Formula	Symmetry	Theory	Calculated E_gap [eV]
BC3N	R-3m, #166	r²SCAN	0.0
MgTiS2Cl2	P-3m1, #164	HSE	1.1
Ca3TiOS4	Pnnm, #58	r²SCAN	1.6
Ca2PdIrF8	P-1, #2	HSE	1.6
LaMn2Al2	I4/mmm, #139	r²SCAN	0.0
Mo9Mn3C4	P6_3/mmc, #194	r²SCAN	0.0
ScSb3Te6	P-1, #2	r2SCAN+rVV10	0.9
ScSn2Bi3	P-3m1	r2SCAN+rVV10	0.0
NiPd2O5	C2/m, #12	r2SCAN+U	0.8
Cs2BaTiSe5	Pnma	rev-vdW-DF2	1.3
Ra2LaMoO6	C2/m	HSE	1.1
LiMg2VNi2	I41/amd	r²SCAN	0.0